DFT results

Crystal	Space group	System	measured	Method	Remark	Formation energy [eV per atom]
Br3CsPd	P63/mmc	-	-	mBEEF	doubtful: it includes the strain energy of another functional's geometry	-1.0
NbAs2	C2/m	started as C2/m	-	MS2	doubtful: it includes the strain energy of another functional's geometry	-0.6
Pt2Rh3	R-3m	-	-	DFT-PBEsol	-	0.0
Cd2MgTe6Zn3	P3m1	-	-	DFT-PBEsol	-	-0.4
MoS6TaW	Cm	-	-	r2SCAN+D3(BJ)	-	-1.1
MgLa2SiSe6	R-3	-	-	DFT-PBEsol	-	-1.3
TaNbCo4	P-3m1	P-3m1 order with 62% unlike pairs	-	hybrid DFT (HSE06)	doubtful: it includes the strain energy of another functional's geometry	-0.1
IrAuCu4	Pmmm	-	-	PET-OMat-S (machine-learned potential)	-	0.1
S2Se4Ti2W	P3m1	-	-	r2SCAN+D3(BJ)	-	-1.0
CoPtSi2Zr	F222	-	-	hybrid DFT (HSE06)	-	-0.8
SrMgAuSi2	I-4m2	-	-	MACE-MPA-0 (machine-learned potential)	-	-0.5
CTa2	I4/mcm	-	CTa2 (P-3m1): formation enthalpy = -48.5 kcal/mol (298 K)	DFT (r2SCAN)	-	-0.2
AlGaInScSe6	R3	-	-	WC	doubtful: it includes the strain energy of another functional's geometry	-0.8
AuGa2MnRh2Ti2	P-4m2	-	-	AM05	doubtful: it includes the strain energy of another functional's geometry	-0.6
Hg3NiTi8	P4/mmm	-	-	hybrid DFT (HSE06)	doubtful: it includes the strain energy of another functional's geometry	-0.2
HfTa3Nb4	Cmmm	-	-	MS-PBEl	doubtful: it includes the strain energy of another functional's geometry	0.0
Al2AsGaP2	I4mm	-	-	hybrid DFT (HSE06)	doubtful: it includes the strain energy of another functional's geometry	-0.2
C7Si	Cm	-	-	DFT (r2SCAN)	-	0.4
Au3GaTe4	I-42m	-	-	vdW-DF-cx	doubtful: it includes the strain energy of another functional's geometry	0.1
C26H10N4O4	P-1	-	-	r2SCAN+D3(BJ)	-	0.0
CuNOTh	P4/nmm	-	-	hybrid DFT (HSE06)	doubtful: it includes the strain energy of another functional's geometry	-1.7
Co5Mn2	R-3m	-	-	DFT (r2SCAN)	-	0.1
Sr3Mn2FeO9	P3m1	-	-	TM	doubtful: it includes the strain energy of another functional's geometry	-2.3
Ag2CdSiTe4	Ama2	-	-	optPBE-vdW	doubtful: it includes the strain energy of another functional's geometry	0.0
AlCs2H5	P4/mmm	-	-	optB88-vdW	doubtful: it includes the strain energy of another functional's geometry	-0.4
Al7Ba2Ir2Tl	P2/m	-	-	mBEEF	doubtful: it includes the strain energy of another functional's geometry	-0.5
Mo2V	I4/mmm	-	-	DFT (r2SCAN)	-	-0.1
NbS8Sn2Zr	Pm	-	-	MS0	doubtful: it includes the strain energy of another functional's geometry	-0.8
RaSrBiSbO6	F-43m	-	-	DFT-PBEsol	-	-2.1
BiSe3Te	P21/m	-	-	hybrid DFT (HSE06)	doubtful: it includes the strain energy of another functional's geometry	-0.1
Tl4S5Te	I4/m	-	-	MS1	doubtful: it includes the strain energy of another functional's geometry	-0.1
HfO10SnZr3	R3m	-	-	DFT-PBEsol	-	-3.1